compound, symmetry, theory, result
BiScSr2O6, "P4/mmm, tetragonal", DFT (PBE), volume 14.7 Å³ per atom
GaCrF5, "Immm, orthorhombic", DFT (PBEsol), enthalpy of formation -2.38 eV atom⁻¹